Task: estimate the DFT (r2SCAN) result for an O atom (bonded to 1 In and 2 Ga; 3.25 Å from the defect) at an O vacancy holding one H (charge -1; as H on metal; the missing O was bonded to 1 In and 2 Ga; nearest metals Ga at 1.8 Å, In at 2.1 Å, Ga at 2.1 Å, Ga at 3.4 Å and Ga at 3.6 Å) in amorphous In-Ga oxide (In:Ga = 1:5) (remark: such values missed their lab check; a learned potential made the glass; metals trap two of the electrons, and in HSE06 such forms are almost never as stable as charge +1).
Answer: quadrupole coupling C_Q of ¹⁷O 4.53 MHz and field-gradient asymmetry η 0.25

Q: What does HSE06 on r2SCAN geometries give for an O atom (bonded to 4 In; 3.82 Å from the defect) at interstitial H (charge -1; as a hydroxyl; nearest metals In at 2.6 Å, In at 2.7 Å, In at 2.7 Å, In at 2.9 Å and In at 3.5 Å) in amorphous In₂O₃ (a-In₂O₃) (remark: such values missed their lab check; a learned potential made the glass; it may ionize in a larger cell; metals trap two of the electrons, and in HSE06 such forms are almost never as stable as charge +1; includes a lasting rearrangement of the glass)?
A: The quadrupole coupling C_Q of ¹⁷O is 2.51 MHz.

Q: What does LAK on r2SCAN geometries give for an O atom (bonded to 3 Ga; 3.37 Å from the defect) at interstitial H (charge -1; as a hydroxyl; nearest metals Ga at 2.5 Å, Ga at 2.5 Å, Ga at 2.8 Å, Ga at 2.9 Å and Ga at 3.1 Å) in amorphous Ga₂O₃ (a-Ga₂O₃) (remark: such values missed their lab check; a learned potential made the glass; metals trap two of the electrons)?
A: The quadrupole coupling C_Q of ¹⁷O is 4.54 MHz.

Q: What does LAK on r2SCAN geometries give for an O atom (bonded to 3 Ga; to 1 In and 2 Ga without the defect; 3.26 Å from the defect) at an O vacancy holding one H (charge -1; as H on metal; the missing O was bonded to 1 In, 1 Ga and 1 Zn; nearest metals Ga at 1.7 Å, In at 2.0 Å, Zn at 2.2 Å, Ga at 3.2 Å and Ga at 3.7 Å) in amorphous In-Ga-Zn oxide (In:Ga:Zn = 1:4:1) (remark: such values missed their lab check; a learned potential made the glass; metals trap two of the electrons, and in HSE06 such forms are almost never as stable as charge +1)?
A: The quadrupole coupling C_Q of ¹⁷O is 6.10 MHz.

Q: What does LAK on r2SCAN geometries give for an O atom (bonded to 2 Ga and 1 Zn; 3.17 Å from the defect) at an O vacancy (charge +2; the missing O was bonded to 1 Ga and 3 Zn; nearest metals Zn at 2.0 Å, Zn at 2.1 Å, Zn at 2.1 Å, Ga at 2.5 Å and Zn at 3.2 Å) in amorphous InGaZnO_x (In/Ga/Zn molar ratio 1/3/6) (remark: such values missed their lab check; a learned potential made the glass)?
A: The quadrupole coupling C_Q of ¹⁷O is 4.77 MHz.

Task: estimate the HSE06 on r2SCAN geometries result for an O atom (bonded to 4 In; 3.67 Å from the defect) at interstitial H (charge +1; as a hydroxyl; nearest metals In at 2.6 Å, In at 2.6 Å, Zn at 2.7 Å, In at 2.8 Å and In at 3.3 Å) in amorphous InGaZnO_x (In/Ga/Zn molar ratio 10/1/1) (remark: such values missed their lab check; a learned potential made the glass).
Answer: quadrupole coupling C_Q of ¹⁷O 1.94 MHz

Q: What does r2SCAN with semicore states give for an O atom (bonded to 2 In and 1 Ga at 1.81 to 2.18 Å) in amorphous In-Ga-Zn oxide (In:Ga:Zn = 3:1:1) (defect-free, quenched sample 6) (remark: such values missed their lab check; a learned potential made the glass)?
A: The quadrupole coupling C_Q of ¹⁷O is 4.82 MHz.

Task: estimate the DFT (r2SCAN) result for an O atom (bonded to 3 Ga; 2.82 Å from the defect) at an O vacancy (charge 0; the missing O was bonded to 1 In and 3 Ga; nearest metals Ga at 1.4 Å, In at 2.0 Å, Ga at 2.3 Å, Ga at 2.6 Å and Ga at 3.5 Å) in amorphous InGaZnO_x (In/Ga/Zn molar ratio 1/2/1) (remark: such values missed their lab check; a learned potential made the glass).
Answer: quadrupole coupling C_Q of ¹⁷O 6.60 MHz and field-gradient asymmetry η 0.24

Task: estimate the DFT (r2SCAN) result for an O atom (bonded to 2 In and 1 Zn; to 2 In, 1 Ga and 1 Zn without the defect; 3.31 Å from the defect) at an O vacancy (charge 0; the missing O was bonded to 2 In, 1 Ga and 1 Zn; nearest metals Zn at 1.5 Å, Ga at 1.6 Å, In at 2.7 Å, In at 2.7 Å and Zn at 3.2 Å) in amorphous InGaZnO_x (In/Ga/Zn molar ratio 2/1/2) (remark: such values missed their lab check; a learned potential made the glass).
Answer: quadrupole coupling C_Q of ¹⁷O -3.55 MHz and field-gradient asymmetry η 0.67

Q: What does DFT (r2SCAN) give for an O atom (bonded to 3 In and 1 Zn; to 2 In and 1 Zn without the defect; 3.98 Å from the defect) at interstitial H (charge +1; as a hydroxyl; nearest metals Ga at 2.4 Å, In at 2.5 Å, Ga at 2.5 Å, Ga at 2.8 Å and Ga at 3.0 Å) in amorphous InGaZnO_x (In/Ga/Zn molar ratio 2/3/1) (remark: such values missed their lab check; a learned potential made the glass; includes a lasting rearrangement of the glass)?
A: The quadrupole coupling C_Q of ¹⁷O is -2.16 MHz and the field-gradient asymmetry η is 0.67.

Task: estimate the LAK on r2SCAN geometries result for an O atom (bonded to 4 In; to 3 In and 1 Zn without the defect; 3.12 Å from the defect) at interstitial H (charge -1; as H on metal; nearest metals Zn at 1.7 Å, In at 1.9 Å, In at 2.7 Å, In at 3.1 Å and In at 3.2 Å) in amorphous In-Zn mixed oxide with a molar In-to-Zn ratio of 2:1 (remark: such values missed their lab check; a learned potential made the glass; usually not the lowest form at this charge).
Answer: quadrupole coupling C_Q of ¹⁷O -2.53 MHz

Task: estimate the HSE06 on r2SCAN geometries result for an O atom (bonded to 4 Zn; 2.81 Å from the defect) at interstitial H (charge -1; as H on metal; nearest metals Zn at 1.6 Å, Zn at 1.7 Å, Zn at 2.8 Å, Zn at 3.1 Å and Zn at 3.2 Å) in amorphous In-Zn mixed oxide with a molar In-to-Zn ratio of 1:3 (remark: such values missed their lab check; a learned potential made the glass; usually not the lowest form at this charge; includes a lasting rearrangement of the glass).
Answer: quadrupole coupling C_Q of ¹⁷O -1.90 MHz

Task: estimate the DFT (r2SCAN) result for an O atom (neighbours Zn at 1.94 Å (which has 4 O), Zn at 2.02 Å (4 O), In at 2.17 Å (6 O), In at 2.47 Å (4 O); 3.9 Å from the defect) at an O vacancy holding one H (charge -1; as H on metal; the missing O was bonded to 1 In and 2 Zn; nearest metals Zn at 1.7 Å, In at 1.9 Å, Zn at 2.0 Å, Zn at 3.1 Å and Zn at 3.4 Å) in amorphous In-Zn mixed oxide with a molar In-to-Zn ratio of 1:1 (remark: such values missed their lab check; a learned potential made the glass; it may ionize in a larger cell; metals trap two of the electrons, and in HSE06 such forms are almost never as stable as charge +1).
Answer: quadrupole coupling C_Q of ¹⁷O -2.50 MHz and field-gradient asymmetry η 0.59

Task: estimate the HSE06 on r2SCAN geometries result for an O atom (bonded to 2 In and 2 Ga; to 2 In and 1 Ga without the defect; 2.38 Å from the defect) at an O vacancy holding one H (charge -1; as H on metal; the missing O was bonded to 1 In and 2 Ga; nearest metals Ga at 1.5 Å, In at 1.6 Å, Ga at 2.3 Å, Ga at 3.3 Å and In at 3.4 Å) in amorphous In-Ga mixed oxide with a molar In-to-Ga ratio of 1:2 (remark: such values missed their lab check; a learned potential made the glass; metals trap two of the electrons, and in HSE06 such forms are almost never as stable as charge +1).
Answer: quadrupole coupling C_Q of ¹⁷O -2.96 MHz

Task: estimate the r2SCAN with semicore states result for an O atom (bonded to 2 Ga and 1 Zn at 1.80 to 2.02 Å) in amorphous Ga-Zn oxide (Ga:Zn = 1:2) (defect-free, quenched sample 4) (remark: such values missed their lab check; a learned potential made the glass).
Answer: quadrupole coupling C_Q of ¹⁷O 5.13 MHz

Q: What does DFT (r2SCAN) give for an O atom (bonded to 1 In, 1 Ga and 2 Zn; 3.58 Å from the defect) at interstitial H (charge -1; as H on metal; nearest metals In at 1.8 Å, Zn at 2.5 Å, Ga at 2.9 Å, In at 3.1 Å and Ga at 3.1 Å) in amorphous InGaZnO4 (cooled at 3 K/ps) (remark: such values missed their lab check; a learned potential made the glass; usually not the lowest form at this charge; includes a lasting rearrangement of the glass)?
A: The quadrupole coupling C_Q of ¹⁷O is -2.56 MHz and the field-gradient asymmetry η is 0.78.

Q: What does DFT (r2SCAN) give for an O atom (bonded to 1 In, 1 Ga and 2 Zn; 2.81 Å from the defect) at an O vacancy (charge 0; the missing O was bonded to 2 In, 1 Ga and 1 Zn; nearest metals Ga at 1.6 Å, In at 1.9 Å, Zn at 2.3 Å, In at 2.7 Å and Ga at 3.0 Å) in amorphous InGaZnO_x (In/Ga/Zn molar ratio 1/1/2) (remark: such values missed their lab check; a learned potential made the glass; includes a lasting rearrangement of the glass)?
A: The quadrupole coupling C_Q of ¹⁷O is 2.14 MHz and the field-gradient asymmetry η is 0.72.

Q: What does LAK on r2SCAN geometries give for an O atom (bonded to 2 In and 1 Zn; 3.62 Å from the defect) at interstitial H (charge -1; as H on metal; nearest metals In at 1.8 Å, In at 2.2 Å, Ga at 3.0 Å, Zn at 3.6 Å and In at 3.7 Å) in amorphous InGaZnO_x (In/Ga/Zn molar ratio 3/2/1) (remark: such values missed their lab check; a learned potential made the glass; usually not the lowest form at this charge; includes a lasting rearrangement of the glass)?
A: The quadrupole coupling C_Q of ¹⁷O is 3.50 MHz.

Q: What does DFT (r2SCAN) give for an O atom (bonded to 2 Ga and 1 Zn; 3.40 Å from the defect) at an O vacancy holding one H (charge +1; as H on metal; the missing O was bonded to 2 Ga and 1 Zn; nearest metals Ga at 1.7 Å, Zn at 1.8 Å, Ga at 3.0 Å, Zn at 3.3 Å and Ga at 3.5 Å) in amorphous Ga-Zn mixed oxide with a molar Ga-to-Zn ratio of 2:1 (remark: such values missed their lab check; a learned potential made the glass)?
A: The quadrupole coupling C_Q of ¹⁷O is 5.59 MHz and the field-gradient asymmetry η is 0.81.

Q: What does HSE06 on r2SCAN geometries give for an O atom (bonded to 1 In, 1 Ga and 2 Zn; 3.88 Å from the defect) at interstitial H (charge -1; as a hydroxyl; nearest metals Zn at 2.3 Å, Zn at 2.4 Å, Ga at 2.6 Å, In at 2.6 Å and In at 3.0 Å) in amorphous In-Ga-Zn oxide (In:Ga:Zn = 1:3:2) (remark: such values missed their lab check; a learned potential made the glass; metals trap two of the electrons, and in HSE06 such forms are almost never as stable as charge +1)?
A: The quadrupole coupling C_Q of ¹⁷O is 2.38 MHz.

Q: What does LAK on r2SCAN geometries give for an O atom (bonded to 2 Ga and 1 Zn; 3.22 Å from the defect) at interstitial H (charge -1; as a hydroxyl; nearest metals Ga at 2.5 Å, Ga at 2.8 Å, Ga at 2.8 Å, Ga at 2.8 Å and Zn at 3.2 Å) in amorphous Ga-Zn mixed oxide with a molar Ga-to-Zn ratio of 5:1 (remark: such values missed their lab check; a learned potential made the glass; metals trap two of the electrons)?
A: The quadrupole coupling C_Q of ¹⁷O is 4.06 MHz.

Q: What does DFT (r2SCAN) give for an O atom (bonded to 1 In, 1 Ga and 2 Zn; 3.31 Å from the defect) at interstitial H (charge -1; as a hydroxyl; nearest metals Ga at 2.3 Å, Zn at 2.4 Å, In at 2.7 Å, Zn at 2.8 Å and In at 2.9 Å) in amorphous In-Ga-Zn oxide (In:Ga:Zn = 5:1:3) (remark: such values missed their lab check; a learned potential made the glass; it may ionize in a larger cell; metals trap two of the electrons, and in HSE06 such forms are almost never as stable as charge +1; includes a lasting rearrangement of the glass)?
A: The quadrupole coupling C_Q of ¹⁷O is 1.37 MHz and the field-gradient asymmetry η is 0.71.

Task: estimate the LAK on r2SCAN geometries result for an O atom (bonded to 4 In at 2.12 to 2.39 Å) in amorphous In-Zn mixed oxide with a molar In-to-Zn ratio of 5:1 (quenched sample no. 3, free of defects) (remark: such values missed their lab check; a learned potential made the glass; the sign means little, as η is near 1).
Answer: quadrupole coupling C_Q of ¹⁷O -2.58 MHz

Task: estimate the r2SCAN with semicore states result for an O atom (bonded to 1 In and 3 Zn at 1.93 to 2.26 Å) in amorphous In-Zn mixed oxide with a molar In-to-Zn ratio of 1:5 (quenched sample no. 4, free of defects) (remark: such values missed their lab check; a learned potential made the glass).
Answer: quadrupole coupling C_Q of ¹⁷O -1.23 MHz